{"formula": "tetragonal PdBaSi3", "sg": "I4mm, tetragonal", "xc": "r²SCAN", "density [g/cm³]": 5.46, "energy above competing phases [meV/atom]": 30, "cohesive energy [eV/atom]": 4.52, "states at Fermi level [per eV per atom]": 0.35}
{"formula": "orthorhombic Sc3SiSe2", "sg": "Immm, orthorhombic", "xc": "r²SCAN", "density [g/cm³]": 4.33, "energy above competing phases [meV/atom]": -1, "cohesive energy [eV/atom]": 5.17, "states at Fermi level [per eV per atom]": 0.32}
{"formula": "Li6MgIn2", "sg": "Pnnm", "xc": "r²SCAN", "density [g/cm³]": 2.95, "energy above competing phases [meV/atom]": 16, "cohesive energy [eV/atom]": 2.03, "states at Fermi level [per eV per atom]": 0.35}
{"formula": "orthorhombic GaTi3C", "sg": "Cmcm, orthorhombic", "xc": "r²SCAN", "density [g/cm³]": 5.33, "energy above competing phases [meV/atom]": -41, "cohesive energy [eV/atom]": 5.66, "states at Fermi level [per eV per atom]": 0.63}
{"formula": "rhombohedral VCaO2", "sg": "R-3m, rhombohedral", "xc": "r²SCAN", "density [g/cm³]": 4.46, "energy above competing phases [meV/atom]": 36, "cohesive energy [eV/atom]": 5.83}
{"formula": "MgCd2S3", "sg": "Cmc21", "xc": "r²SCAN", "density [g/cm³]": 3.91, "energy above competing phases [meV/atom]": 8, "cohesive energy [eV/atom]": 3.21}
{"formula": "CuMnInSe3", "sg": "Cm", "xc": "r2SCAN+rVV10", "density [g/cm³]": 5.35, "energy above competing phases [meV/atom]": 24, "cohesive energy [eV/atom]": 3.70}
{"formula": "orthorhombic GaRhTa", "sg": "Pnma, orthorhombic", "xc": "r²SCAN", "density [g/cm³]": 12.67, "energy above competing phases [meV/atom]": 121, "cohesive energy [eV/atom]": 5.86, "states at Fermi level [per eV per atom]": 0.58}
{"formula": "orthorhombic SnLi2Se3", "sg": "Cmc21, orthorhombic", "xc": "r2SCAN+rVV10", "density [g/cm³]": 4.06, "energy above competing phases [meV/atom]": 15, "cohesive energy [eV/atom]": 3.40, "experiment": "SnLi2Se3 (monoclinic): density 4.078 g/cm³ (single crystal, calculated from X-ray cell)"}
{"formula": "tetragonal Nb4ScC4", "sg": "I4/m, tetragonal", "xc": "r²SCAN", "density [g/cm³]": 6.73, "energy above competing phases [meV/atom]": -10, "cohesive energy [eV/atom]": 7.44, "states at Fermi level [per eV per atom]": 0.20}
{"formula": "monoclinic Ru2La2Si2C", "sg": "C2/m, monoclinic", "xc": "GGA-PBEsol", "density [g/cm³]": 7.05, "energy above competing phases [meV/atom]": -14, "states at Fermi level [per eV per atom]": 0.36}
{"formula": "Cd2GeS4", "sg": "I-4", "xc": "r2SCAN+rVV10", "density [g/cm³]": 4.33, "energy above competing phases [meV/atom]": 9, "cohesive energy [eV/atom]": 3.34}